Calculated properties

Task: estimate the HSE06-D3//r2SCAN+rVV10 result for HNEtMe adsorbed on hydroxylated monoclinic HfO2(-111), with 2.3 terminal OH and 2.3 bridging OH per nm² (coverage 0.76 per nm², intact) (remark: not checked against measurements).
Answer: adsorption energy (negative if bound) -1.55 eV

Task: estimate the rev-vdW-DF2//r2SCAN+rVV10 result for ZrF₄-adsorbed α-cristobalite SiO₂ (101) surface, 4.9 single silanol groups/nm² (coverage 0.61 per nm², intact) (remark: the same calculation in r2SCAN+rVV10 missed its lab check).
Answer: adsorption energy (negative if bound) -1.30 eV

Task: estimate the RPA+rSE@PBEsol//r2SCAN+rVV10 result for SiH3(NMe2) adsorbed on Si(111), with one H on each top Si atom (coverage 0.87 per nm², intact) (remark: not checked against measurements).
Answer: adsorption energy (negative if bound) -0.29 eV

Q: What does HSE06-D3//r2SCAN+rVV10 give for NH₂ on Ge(100)(2×1) with a single OH and a single H on each dimer, the OH groups aligned on one side of the row (coverage 0.78 per nm², intact) (remark: not checked against measurements; at best metastable, as a reacted form is lower in r2SCAN+rVV10; a bond of the surface opens)?
A: The adsorption energy (negative if bound) is -1.62 eV.

Q: What does RPBE-D3//r2SCAN+rVV10 give for atomic S on β-Si₃N₄(0001) with NH₂ and NH groups at 6.0 and 6.0 per nm² respectively (coverage 0.67 per nm²) (remark: not checked against measurements; at best metastable, as a reacted form is lower in r2SCAN+rVV10)?
A: The adsorption energy (negative if bound) is -1.92 eV.

Task: estimate the optB88-vdW//rev-vdW-DF2 result for adsorbed SiI₄ on Si-terminated NiSi₂(111) (remark: the same calculation in rev-vdW-DF2 missed its lab check; an adsorbate has partly split).
Answer: adsorption energy E_ads (negative = bound) -1.09 eV and formation energy E_f with respect to gaseous HI, SiH₄ and H₂ -3.83 eV

Task: estimate the rev-vdW-DF2//r2SCAN+rVV10 result for adsorbed O₂ on an isolated S-deficient MoS₂ monolayer, one out of every 16 upper-face S atoms being absent (coverage 0.72 per nm², intact) (remark: not checked against measurements).
Answer: adsorption energy (negative if bound) -2.25 eV

Q: What does rev-vdW-DF2//r2SCAN+rVV10 give for atomic O adsorbed on fluorinated anatase TiO2(001), with 4.7 terminal F per nm² (coverage 0.78 per nm²) (remark: not checked against measurements; the real surface's reconstruction is left out)?
A: The adsorption energy (negative if bound) is -2.32 eV and the adsorption energy using one-half the total energy of free O₂ as the zero is 0.76 eV.